Calculated properties

Formula & Case & Functional & Remark & Ferroelectric switching barrier [meV per formula unit] \\
\hline
wurtzite-type GaN with lithium substituted on 4.17% and tantalum on 4.17% of the cation sites & unstressed, one Ga44Li2Ta2N48 SQS, +P to −P along the lowest unconstrained path located, 48 f.u. switched & r²SCAN+rVV10 & not checked against measurements & 106.2 \\